Simulation summary

[HSEsol] hexagonal NbVNi6 (space group P-6m2): volume per atom = 11.1 Å3/atom
[DFT-r2SCAN] tetragonal Au3SnSb2 (space group I4/mmm), neutral gold-site vacancy (next to 5 Sb and 1 Sn), 30-atom simulation cell: DOS within ~0.4 eV of E_F = 0.390 states/eV per atom
[DFT-r2SCAN] hexagonal Ba2TlPCl2 (space group P-6m2) (remark: doubtful): m_e* = 0.45 m₀
[DFT-PBEsol] Ga2AlAs3 (space group Cc): m_e* = 0.06 m₀
[DFT-HSE06] cubic Cs2PoI6 (111) (space group Fm-3m), d_slab = 20.3 Å: mean nearest-neighbour (NN) spacing = 3.253 Å, height difference between the highest and lowest nuclei in the film = 17.39 Å, shortest interatomic distance = 2.980 Å
[optPBE-vdW] rhombohedral Au2Cu3InSn6 (space group R-3), neutral indium-on-gold antisite, 24-atom simulation cell: DOS within ~0.4 eV of E_F = 0.395 states/eV per atom
[DFT-PBEsol] ScZr2Au6 (space group C2/m), (100) surface, 4.3 Å film: E_vac − E_F = 3.65 eV
[PBEsol+DMFT] hexagonal Y3RuIn3Ge2 (space group P-62m): computed energy gap = 0.00 eV
[DFT-r2SCAN] Cd5Hg3Se4Te4 (space group Pm), Ag substituting for Hg (site 1 of 3), 1 in 6: substitution energy E_sub = 0.66 eV
[DFT-r2SCAN] cubic ZrCoNiZn (space group F-43m), neutral zirconium-site vacancy, 32-atom simulation cell: DOS within ~0.4 eV of E_F = 0.694 states/eV per atom
[PET-MAD-S 1.6+D3(BJ) (machine-learned potential)] Ba2SrAu2Zn2As4 (space group C2/m): bulk modulus K = 58 GPa
[EAM (force field)] orthorhombic Zr2Co2Al (space group Immm): volume per atom = 16.6 Å3/atom